Computed values

atomic Cl adsorbed on α-cristobalite SiO2(101) with 4.9 Si-CH3 per nm², coverage 0.61 per nm² | ωB97M-V//r2SCAN+rVV10 (remark: not checked against measurements; at best metastable, as a reacted form is lower in r2SCAN+rVV10) | adsorption energy (negative if bound): 0.03 eV | adsorption energy per half Cl₂ molecule consumed, free Cl₂ as reference: 1.28 eV